formula, space group, system, method, remark, result
InAl3P2As2, "P-4m2, no. 115", "neutral Al vacancy (VAl) (next to 4 P), 32-atom cell, from the pure elements", r2SCAN+rVV10, -, energy of formation 5.23 eV
Heusler MgNi2In, "Fm-3m, no. 225", -, LDA, -, theoretical VBM–CBM gap 0.00 eV
V2In, "I4/mmm, no. 139", "(1 1 0) face, 11.2 Å film", r2SCAN, -, workfunction 4.53 eV
HfTi2VSi8, "P1, no. 1", "neutral Si vacancy (Vac_{Si}) (next to 2 Hf, 2 Si and 4 Ti), 36-atom cell, from the pure elements", r2SCAN+SOC, doubtful: it includes the strain energy of another functional's geometry, energy of formation 0.56 eV
Ga4BNP4, Cm, "(010) surface, 3.6 Å film", PBEsol, -, ionization potential (IP) 5.55 eV
CaY2Cu, "P4/mmm, no. 123", "(1 1 0) face, 7.4 Å film", HSE06, -, theoretical VBM–CBM gap 0.00 eV
GdPdBi, -, "film with its surfaces parallel to the (110) planes, about 12 Å thick, with Y for the outermost Gd", HSE06, -, magnetization M 1.40 Bohr magnetons per atom
Bi6Se4S2Te3, "P-1, no. 2", -, r2SCAN-L, -, theoretical VBM–CBM gap 1.21 eV
Ba2Sn3S8, "C2/m, no. 12", "Br substitutional on S (BrS) (site 2 of 3), 1 in 16", PBEsol, -, ΔE_sub -0.43 eV
SrMgZnGa2, I-4m2, -, r2SCAN, -, ΔEf -0.40 eV/atom
V3Ru2Fe2, "R-3m, no. 166", "(0001) face, 11.8 Å film", PBEsol, doubtful, surface energy σ 3.05 J m-2
CuInAl4O8, F-43m, "neutral Cu-on-In antisite, 56-atom cell", WC, -, net spin magnetisation per cell 2 μ_B; largest atomic spin magnetic moment 0.369 μ_B